Calculated properties

Q: What does r²SCAN's bands fitted to HSE06's (with spin-orbit coupling) give for Mg3HgTe4 (space group I-42m) (temperature: 600, bands: hse06, carriers: holes, doping: 19)?
A: The HSE06 band gap of the underlying bands, including spin–orbit coupling is 2.03 eV.

Q: What does r²SCAN's bands fitted to HSE06's (with spin-orbit coupling) give for Na₂AuAs (space group Cmcm)?
A: The HSE06 band gap of the underlying bands, including spin–orbit coupling is 0.69 eV.

Q: What does r²SCAN's bands fitted to HSE06's (with spin-orbit coupling) give for Cu2CdGeSe2S2 (space group C2)?
A: The HSE06 band gap of the underlying bands, including spin–orbit coupling is 1.18 eV.

Task: estimate the r²SCAN's bands fitted to HSE06's (with spin-orbit coupling) result for Ba5OS4 (space group I4).
Answer: HSE06 band gap of the underlying bands, including spin–orbit coupling 3.19 eV

Task: estimate the r²SCAN's bands fitted to HSE06's (with spin-orbit coupling) result for BaAgP (space group P6₃/mmc).
Answer: HSE06 band gap of the underlying bands, including spin–orbit coupling 0.74 eV

Task: estimate the r²SCAN's bands fitted to HSE06's (with spin-orbit coupling) result for ordered Mg₀.₅Hg₀.₅Se (space group I4̄2d) (temperature: 300, bands: hse06, carriers: holes, doping: 19).
Answer: HSE06 band gap of the underlying bands, including spin–orbit coupling 1.60 eV

Task: estimate the r²SCAN's bands fitted to HSE06's (with spin-orbit coupling) result for LuZn₃N₃ (space group P6₃/mmc).
Answer: HSE06 band gap of the underlying bands, including spin–orbit coupling 1.68 eV

Q: What does r²SCAN's bands fitted to HSE06's (with spin-orbit coupling) give for HgBeTe₂ (space group I4̄2d)?
A: The HSE06 band gap of the underlying bands, including spin–orbit coupling is 1.56 eV.

Task: estimate the r²SCAN's bands fitted to HSE06's (with spin-orbit coupling) result for kermesite (Sb2OS2) (space group P-1).
Answer: HSE06 band gap of the underlying bands, including spin–orbit coupling 1.90 eV

Q: What does r²SCAN's bands fitted to HSE06's (with spin-orbit coupling) give for half-Heusler LiZnAs (space group F-43m)?
A: The HSE06 band gap of the underlying bands, including spin–orbit coupling is 1.54 eV.

Task: estimate the r²SCAN's bands fitted to HSE06's (with spin-orbit coupling) result for Ag₂MgGeS₄ (space group P4̄2m).
Answer: HSE06 band gap of the underlying bands, including spin–orbit coupling 1.66 eV

Task: estimate the r²SCAN's bands fitted to HSE06's (with spin-orbit coupling) result for In₂AlP₃ (space group I4̄m2).
Answer: HSE06 band gap of the underlying bands, including spin–orbit coupling 2.07 eV